DFT results

Within LAK, HfMnCu₃Zn in R3m (remark: not the ground state; doubtful: it includes the strain energy of another functional's geometry) is found to have an energy of mixing from HfCu4Zn and HfMn4Zn in the F-43m structure of -73.35 meV/atom.